r2SCAN+rVV10 with HSE06 band edges run on hexagonal antiperovskite Ba3SbN (P63/mmc), antisite N on the Sb sublattice, defect formation energy minimized over growth conditions finished: defect formation enthalpy with the Fermi energy at midgap = 2.07 eV
r2SCAN with HSE06 band edges run on beta-bismuth niobate, O-site F, Wyckoff position 2i (0.46, 0.17, 0.86), at the chemical potential limit that most favours the defect (remark: further charges may be stable) finished: defect formation enthalpy with the Fermi energy at midgap = -0.45 eV
r2SCAN with HSE06 band edges run on orthorhombic lutetium molybdate, Mo-site Nb, defect on 8d at 0.14, 0.39, 0.38, under the growth conditions where it forms most easily finished: defect formation enthalpy with the Fermi energy at midgap = 1.86 eV
r2SCAN with HSE06 band edges run on ordered MgSn0.5Ge0.5N2 (Pmn21), Ge-site Sb, Δμ from equilibrium with the host's decomposition products finished: defect formation enthalpy with the Fermi energy at midgap = 0.22 eV
r2SCAN with HSE06 band edges run on CeHf3O8 (P-1), Hf-site Al, Wyckoff position 2i (0.23, 0.71, 0.99), at the chemical potential limit that most favours the defect (remark: further charges may be stable) finished: defect formation enthalpy with the Fermi energy at midgap = 1.38 eV
r2SCAN with HSE06 band edges run on Mg6TiO8 (Fm-3m), Mg-site Tm, defect formation energy minimized over growth conditions (remark: further charges may be stable) finished: defect formation enthalpy with the Fermi energy at midgap = -0.20 eV
r2SCAN with HSE06 band edges run on pyrochlore thulium titanate, Ti-site Al, defect formation energy minimized over growth conditions finished: defect formation enthalpy with the Fermi energy at midgap = 0.22 eV
r2SCAN with HSE06 band edges run on calcium ferrite-type magnesium aluminate, Al-site Si, 4c site at fractional coordinates (0.09, 0.25, 0.9), growth optimized for forming this defect finished: defect formation enthalpy with the Fermi energy at midgap = 0.39 eV
r2SCAN with HSE06 band edges run on InGa2N3 (Cmc21), Mg on In's site, in equilibrium with the phases into which the crystal would decompose finished: defect formation enthalpy with the Fermi energy at midgap = 0.88 eV
r2SCAN with HSE06 band edges run on indium niobate (C2/m), antisite Nb on the In sublattice, defect formation energy minimized over growth conditions finished: defect formation enthalpy with the Fermi energy at midgap = -1.69 eV
r2SCAN with HSE06 band edges run on Wadsley–Roth Nb9O21(PO4) (I-4), O-site Cl, Wyckoff site 8g, x = 0.18, y = 0.78, z = 0.02, growth conditions minimizing the defect's E_form (remark: further charges may be stable; By its imaginary polar vibration the perfect crystal would distort at 0 K, and these numbers are for the undistorted form) finished: defect formation enthalpy with the Fermi energy at midgap = -0.42 eV
r2SCAN with HSE06 band edges run on YSc3O6 (Ia-3), Sc-site Mg, defect formation energy minimized over growth conditions finished: defect formation enthalpy with the Fermi energy at midgap = 0.12 eV
r2SCAN with HSE06 band edges run on BaGa2Si2O8 (C2/c), Ga-site Mg, 8f site at (0.13, 0.43, 0.89), most favorable growth conditions for the defect (remark: further charges may be stable) finished: defect formation enthalpy with the Fermi energy at midgap = 0.81 eV
r2SCAN with HSE06 band edges run on TiSnO4 (Cm), Sn-site Al, 2a site, fractional coordinates 0.68, 0, 0.15, growth limit where the defect forms most readily finished: defect formation enthalpy with the Fermi energy at midgap = 0.60 eV
r2SCAN with HSE06 band edges run on ordered Hf0.75Ti0.25O2 (P-1), Hf-site Cr, Wyckoff position 2i (0.22, 0.79, 0.77), at the chemical potential limit that most favours the defect finished: defect formation enthalpy with the Fermi energy at midgap = 0.82 eV
r2SCAN with HSE06 band edges run on Bi2PdZrO6 (C2), Bi-site Tm, defect formation energy minimized over growth conditions finished: defect formation enthalpy with the Fermi energy at midgap = 0.42 eV
r2SCAN with HSE06 band edges run on orthorhombic zirconium tungsten phosphate, antisite W on the Zr sublattice, defect formation energy minimized over growth conditions finished: defect formation enthalpy with the Fermi energy at midgap = 0.70 eV
r2SCAN with HSE06 band edges run on α-NaFeO2-type SrHfN2 (R-3m), antisite Hf on the Sr sublattice, defect formation energy minimized over growth conditions (remark: further charges may be stable) finished: defect formation enthalpy with the Fermi energy at midgap = -1.08 eV
r2SCAN+rVV10 with HSE06 band edges run on chalcopyrite copper indium telluride, interstitial In, defect formation energy minimized over growth conditions finished: defect formation enthalpy with the Fermi energy at midgap = 2.22 eV
r2SCAN with HSE06 band edges run on Ba2ZnO3 (C2/c), O-site F, 8f site at (0.18, 0.33, 0.87), most favorable growth conditions for the defect finished: defect formation enthalpy with the Fermi energy at midgap = 0.26 eV
r2SCAN with HSE06 band edges run on BaGa(BO3)F2 (P63/m), B-site Si, defect formation energy minimized over growth conditions finished: defect formation enthalpy with the Fermi energy at midgap = 0.46 eV
r2SCAN with HSE06 band edges run on K2LiGaF6 (Fm-3m), interstitial F, defect formation energy minimized over growth conditions finished: defect formation enthalpy with the Fermi energy at midgap = 1.34 eV
r2SCAN with HSE06 band edges run on KNb3O8 (Cmcm), Mo on Nb's site, site 8f at 0 0.37 0.06, in the growth that favours it most finished: defect formation enthalpy with the Fermi energy at midgap = -0.96 eV
r2SCAN with HSE06 band edges run on Ba2SrO3 (Immm), interstitial H, in the growth that favours it most finished: defect formation enthalpy with the Fermi energy at midgap = 0.54 eV